Simulation summary

r2SCAN+rVV10 run on amorphous SiO2 surface with an OH density of 4.1 nm⁻², reaction O-H* + SiMe2(C2H4CF3)(NMe2) → O-SiMe2(C2H4CF3)* + HNMe2 (SiMe2(C2H4CF3)(NMe2) = (dimethylamino)dimethyl(3,3,3-trifluoropropyl)silane), supercell area of 1.45 nm² (remark: one patch of a glass that a learned potential made; the slab has a lower form) finished: product-state length of the newly formed Si–O bond = 1.68 Å